{"formula": "iridium thermal ALD on the Ir(111) surface by alternating IrCl(CO)₃ and NH₃ pulses", "case": "doses: 10 Pa for 2 s then 100 Pa for 10 s, with 5 s purges", "xc": "a mean-field microkinetic model on rev-vdW-DF2 (worse than guessing on published processes)", "remark": "this model missed its lab check; the model has no sink for the precursor's carbon, so any that stays limits growth; by-products leave only because the model's crowding weakens their binding; unlimited, CVD-like growth from an endless supply of gas", "net Ir GPC at 300 °C [atoms/nm²]": 40, "net Ir GPC at 400 °C [atoms/nm²]": 2200}